DFT results

Formula & Symmetry & System & Functional & Result \\
\hline
CuV2O6 & P-1 & (110) surface, 12.8 Å film & PET-OMat-S (machine-learned potential) & surface energy 0.6 J/m² \\
chalcopyrite MgSiAs₂ & #122 & Ge-on-Si substitution, 1 of 16 replaced & r2SCAN & substitution energy 0.3 eV \\